{"formula": "Bi2MgO6", "sg": "P42/mnm", "xc": "r²SCAN", "average Bader volume of Bi [Å3]": 12.6, "average Bader volume of Mg [Å3]": 4.7, "average Bader volume of O [Å3]": 14.1}
{"formula": "Sr₂Pt₃Zn₅", "sg": "Ibam", "xc": "r²SCAN", "average Bader volume of Sr [Å3]": 18.2, "average Bader volume of Pt [Å3]": 26.6, "average Bader volume of Zn [Å3]": 15.8}
{"formula": "Ag₃Cd₂Cl₈", "sg": "C2/m", "xc": "r2SCAN+rVV10", "average Bader volume of Ag [Å3]": 18.1, "average Bader volume of Cd [Å3]": 16.1, "average Bader volume of Cl [Å3]": 28.0}
{"formula": "BiNiAtO6", "sg": "P-31c", "xc": "r2SCAN+U", "average Bader volume of Bi [Å3]": 17.8, "average Bader volume of Ni [Å3]": 8.7, "average Bader volume of At [Å3]": 11.6, "average Bader volume of O [Å3]": 14.0}
{"formula": "BaGa₂Si₂", "sg": "Pnma", "xc": "r²SCAN", "average Bader volume of Ba [Å3]": 26.4, "average Bader volume of Ga [Å3]": 19.4, "average Bader volume of Si [Å3]": 24.5}
{"formula": "LaNiZn", "sg": "Pnma", "xc": "r²SCAN", "average Bader volume of La [Å3]": 22.2, "average Bader volume of Ni [Å3]": 18.6, "average Bader volume of Zn [Å3]": 17.6}
{"formula": "Fe5O2F8", "sg": "P21", "xc": "r2SCAN+U", "average Bader volume of Fe [Å3]": 9.0, "average Bader volume of O [Å3]": 13.8, "average Bader volume of F [Å3]": 12.9}
{"formula": "BaHg₂Tl₂", "sg": "P4₂/mnm", "xc": "r²SCAN", "average Bader volume of Ba [Å3]": 29.2, "average Bader volume of Hg [Å3]": 30.2, "average Bader volume of Tl [Å3]": 31.4}
{"formula": "ScZr₃Fe", "sg": "Pnma", "xc": "r²SCAN", "average Bader volume of Sc [Å3]": 14.9, "average Bader volume of Zr [Å3]": 22.9, "average Bader volume of Fe [Å3]": 23.1}
{"formula": "Sc₃WMn₈", "sg": "P1", "xc": "r²SCAN", "average Bader volume of Sc [Å3]": 11.5, "average Bader volume of W [Å3]": 22.9, "average Bader volume of Mn [Å3]": 16.6}
{"formula": "Sc₂ZrN₃", "sg": "Immm", "xc": "r²SCAN", "average Bader volume of Sc [Å3]": 8.8, "average Bader volume of Zr [Å3]": 11.0, "average Bader volume of N [Å3]": 13.6}
{"formula": "Rb₃La₃NpSe₈", "sg": "R3̄m", "xc": "r2SCAN+rVV10", "average Bader volume of Rb [Å3]": 29.4, "average Bader volume of La [Å3]": 22.5, "average Bader volume of Np [Å3]": 20.6, "average Bader volume of Se [Å3]": 40.9}